SrCu(OH)4·H2O in P2/c, (10-1) surface, ending in H over half a plane of O and Cu, from the bulk band edges / r²SCAN / IP: 5.00 eV
MgCu2 in Fd-3m, #227, neutral point defect Va_Mg, Mg-rich limit / r²SCAN / ΔE_f: 1.64 eV
KTlO2(10-14) surface in R-3m, #166, terminated by O over KTl / r²SCAN / height of occupied surface states above the valence-band maximum (VBM): 0.18 eV / mean of the two principal surface stresses (tension positive): 1.9 N/m
BaPdSn(001) surface in P2_1/c, #14, terminated by BaSn over Pd / r²SCAN / work function: 3.15 eV